Pt_2 cluster on monolayer MoSe2, unreacted with the surface | DFT (PBEsol) (remark: the same calculation in r2SCAN+rVV10 missed its lab check; the flat form isn't level) | flat-lying to heaped or upright conversion energy: 0.48 eV
a 5-atom In cluster on β-Si3N4(10-10) with 4.5 NH2 and 4.5 NH per nm², unreacted with the surface | DFT (PBEsol) (remark: the same calculation in r2SCAN+rVV10 missed its lab check; the flat form isn't level) | flat-lying to heaped or upright conversion energy: -0.38 eV
Re_4 cluster on the clean TiC(100) surface, unreacted with the surface | r²SCAN+rVV10 (remark: this method missed its lab check) | flat-lying to heaped or upright conversion energy: 3.11 eV
6-atom Co cluster on the clean buckled-dimer Si(100)-p(2×2) surface, unreacted with the surface | r²SCAN+rVV10 (remark: this method missed its lab check; an atom lies within the surface; a larger cell may hold a lower, longer shape; rests on an intact structure that is metastable against reacting with the surface; its magnetic state differs between methods; the flat form isn't level) | flat-lying to heaped or upright conversion energy: -0.94 eV
a 4-atom Ru cluster on monolayer MoTe2, unreacted with the surface | HSE06+D3(BJ)//r²SCAN+rVV10 (remark: the same calculation in r2SCAN+rVV10 missed its lab check; rests on an intact structure that is metastable against reacting with the surface; the flat form isn't level) | flat-lying to heaped or upright conversion energy: 0.50 eV